Computed values

Crystal & Symmetry & Method & Theoretical density [g cm⁻³] & ΔE vs. competing phases [meV/atom] & Cohesive energy [eV per atom] \\
\hline
ZrLi2Br4Cl2 & C2/m, no. 12 & r²SCAN & 3.39 & 2 & 3.69 \\
YScO6H6 & R-3, no. 148 & r2SCAN+rVV10 & 2.99 & 20 & 4.94 \\